{"formula": "CsGeSbBr6", "sg": "P312", "case": "(11-20) surface, 3.6 Å film", "xc": "HSEsol", "electron affinity [eV]": 3.5}
{"formula": "Pd2Ga2Al", "sg": "P-3m1", "case": "(0001) surface, 10.3 Å film", "xc": "optPBE-vdW", "calculated band gap [eV]": 0.0}